{"formula": "Ti4 adsorbed on single-layer 1T-HfS2", "case": "lowest-energy flat-lying configuration", "xc": "r2SCAN+rVV10", "minimum intra-cluster Ti-Ti bond length [Å]": 2.59, "closest contact with a surface S atom [Å]": 2.30, "Q_Bader of the cluster [e]": 4.07, "total Hirshfeld spin moment of the cluster [Bohr magnetons]": 3.4, "adhesion energy from a single-point free-cluster reference at the supported geometry (positive if bound) [eV]": 11.39}